Calculated properties

formula, symmetry, method, permittivity at 633 nm (ε1), permittivity at 633 nm (ε2)
Y2Rh4ZnGa3, "P-4m2, tetragonal", DFT-r2SCAN, -3.6, 18
RuRh3In4, "P4/mmm, tetragonal", DFT-r2SCAN, 0.45, 16